T-phase (P42/nmc) ZrO2 (001) film with 6 layers of metal ions and vacuum on both sides, indexed on a 3.6 × 3.6 × 5.2 Å cell, bare by r²SCAN+rVV10 (remark: the same calculation in HSE06 missed its lab check; the k-mesh can miss a band edge) → ionisation energy (from the bulk band edge, mean of both faces) 8.12 eV
vacuum-separated Hf0.5Zr0.5O2 (-111) slab containing 5 cation layers and constructed from the monoclinic structure (space group P21/c), Hf and Zr in alternate planes, 1×2 cell, bare by one-shot HSE06 on r²SCAN+rVV10 orbitals and geometries (remark: this method missed its lab check; the k-mesh can miss a band edge) → ionisation energy (from the bulk band edge, mean of both faces) 7.95 eV
unsupported (001) nanosheet comprising 2 cationic layers of orthorhombic Pca21-HfO2, polar axis c, with 2 H2O taken up on each face and 1 × (H⁺ taken off on the positive face and H⁺ added on the negative face) per 26 Å² cell by r²SCAN+rVV10 (remark: the same calculation in HSE06 missed its lab check; sensitive to the arrangement of H; the k-mesh can miss a band edge) → ionisation energy (from the bulk band edge, polarization's positive face) 6.03 eV, ionisation energy (from the bulk band edge, polarization's negative face) 6.18 eV